DFT results

| crystal | system | functional | remark | vacuum level offset ΔE_vac (positive polar face minus negative polar face) [eV] |
|---|---|---|---|---|
| a free-standing (0001) film of 6 cation layers cut from wurtzite (P63mc) ZnO | 2×2 cell, with 2 × (OH⁻ added on the positive face and H⁺ added on the negative face) per 36 Å² cell | LDA on r²SCAN+rVV10 geometries | not checked against measurements; sensitive to the arrangement of H | -0.48 |
| a free-standing (101) film of 8 cation layers cut from polar orthorhombic (Pca21) ZrO2 | polar axis c, 1×2 cell, with 1 × (O²⁻ added on the positive face and O²⁻ taken off on the negative face) per 74 Å² cell | LDA on r²SCAN+rVV10 geometries | not checked against measurements | 0.19 |
| freestanding (001)-oriented HfO2 thin film 2 cation layers thick, cut from the ferroelectric orthorhombic Pca2_1 phase | polar axis c, with 2 H2O taken up on each face per 26 Å² cell | PBEsol on r²SCAN+rVV10 geometries | not checked against measurements; it may have no barrier to the lower form; sensitive to the arrangement of H; only metastable | -0.32 |
| free-standing wurtzite (P6_3mc) AlN(0001) slab with 6 cation layers | 2×2 cell, with 1 × (OH⁻ added on the positive face and H⁺ added on the negative face) per 33 Å² cell | LDA on r²SCAN+rVV10 geometries | not checked against measurements; unsure, as the film's gap is nearly or fully closed in r2SCAN+rVV10; it may have no barrier to the lower form; sensitive to the arrangement of H; only metastable | -3.32 |